Crystal & Symmetry & Theory & Remark & Result \\
\hline
Mg2Rh5InSi2 & P4/mbm, tetragonal & r²SCAN & - & mean Mg Bader volume 5.8 Å^3; mean Rh Bader volume 20.9 Å^3; mean In Bader volume 16.0 Å^3; mean Si Bader volume 10.3 Å^3 \\
BaYFe4O7 & P21, monoclinic & r²SCAN+U & - & stiffness coefficient c44 44.0 GPa; stiffness coefficient c55 33.8 GPa; stiffness coefficient c66 45.8 GPa; stiffness coefficient c15 -7.0 GPa; stiffness coefficient c25 -1.5 GPa; stiffness coefficient c35 2.8 GPa \\
RbTlB2Br8 & R-3, rhombohedral & r²SCAN+rVV10 shifted to the HSE06 gap & - & direct absorption onset at α = 1 μm⁻¹ 5.66 eV; theoretical E_onset − E_g 0.12 eV; direct absorption onset at α = 10 μm⁻¹ 5.76 eV; α at 589 nm (direct transitions only) 0.00 per μm; ideal solar cell efficiency η (thickness L = 0.5 μm, direct absorption) 0.0 % \\
BaCoPdSb2 & P4/nmm, tetragonal & r²SCAN & - & orbital-resolved DOS at E_F for Ba 5d (eV⁻¹ per Ba atom) 0.32; orbital-resolved DOS at E_F for Co 3d (eV⁻¹ per Co atom) 0.57; orbital-resolved DOS at E_F for Pd 4d (eV⁻¹ per Pd atom) 0.26; orbital-resolved DOS at E_F for Sb 5s (eV⁻¹ per Sb atom) 0.040; orbital-resolved DOS at E_F for Sb 5p (eV⁻¹ per Sb atom) 0.40 \\
MgTi2 & I4/mmm & r²SCAN & metallic, and in good metals electrons carry most of the heat & K/G 1.88; longitudinal wave speed c_L 6.13 km s⁻¹; v_t 3.42 km s⁻¹; mean sound speed 3.81 km s⁻¹; T_Debye 427 K; minimum lattice thermal conductivity κ_min 1.0 W/(m·K) \\
SrGa2Al3 & C2/m, monoclinic & r²SCAN & - & Ga–Ga nearest-neighbor distance 2.51 Å; Ga–Al nearest-neighbor distance 2.58 Å; Sr–Ga nearest-neighbor distance 3.24 Å \\
KIn2PuI6 & R3, rhombohedral & r²SCAN+U & - & Pu 5f electron count per atom (filled states) 5.3; occupied Pu 5f band centre relative to the VBM -1.43 eV; I 5p electron count per atom (filled states) 5.3; occupied I 5p band centre relative to the VBM -2.03 eV \\
Ti5SiSb3 & P63/mcm, hexagonal & r²SCAN & - & absorptive part of the interband relative permittivity at 3 eV 13; absorptive part of the interband relative permittivity at 5 eV 11 \\